Simulation summary

compound, space group, case, method, remark, result
LuCuO2, "P63/mmc, no. 194", "Ti(Lu), 1/8 substitution", r2SCAN meta-GGA, "doubtful: the run may have ended in a false, metastable or unconverged electronic or spin state", calculated widest band gap in the vicinity of the Fermi level 1.958 eV; calculated energy separation between the highest filled and lowest empty states 0.000 eV
ordered GaSe0.5S0.5, "P-6m2, no. 187", "Ge(Ga) (site 2 of 4), 1/24 substitution", rVV10, doubtful, calculated widest band gap in the vicinity of the Fermi level 0.204 eV
SrInClBr2, "P21/m, no. 11", "In(Br)^0 (4-fold site), 30-atom supercell", HISS, "doubtful: the cell, or its vacuum, may be too small for this result", calculated widest band gap in the vicinity of the Fermi level 1.051 eV; calculated energy separation between the highest filled and lowest empty states 0.649 eV
6H-Ba4Ta2O9, "P63/m, no. 176", "Bi(Ba) (site 3 of 3), 1/8 substitution", DFT (PBEsol), -, calculated widest band gap in the vicinity of the Fermi level 1.735 eV; calculated energy separation between the highest filled and lowest empty states 0.371 eV
TiGeO4, "Cm, no. 8", "Va(O)^0 (site 5 of 8), 36-atom supercell", HSE06 hybrid DFT, -, calculated widest band gap in the vicinity of the Fermi level 2.876 eV; calculated energy separation between the highest filled and lowest empty states 2.876 eV
barium iron niobate, "Fm-3m, no. 225", "Cl(O), 1/24 substitution", HSE06 hybrid DFT, "not the ground state; doubtful: the run may have ended in a false, metastable or unconverged electronic or spin state", calculated widest band gap in the vicinity of the Fermi level 2.388 eV; calculated energy separation between the highest filled and lowest empty states 0.000 eV
FrRb3Te2, "P-4m2, no. 115", -, MGGAC, -, calculated widest band gap in the vicinity of the Fermi level 2.619 eV; calculated energy separation between the highest filled and lowest empty states 2.619 eV
In5Ga3P6As2, "Pm, no. 6", "Ga(In)^0 (site 2 of 5), 32-atom supercell", HSE06 hybrid DFT, -, calculated widest band gap in the vicinity of the Fermi level 0.963 eV; calculated energy separation between the highest filled and lowest empty states 0.963 eV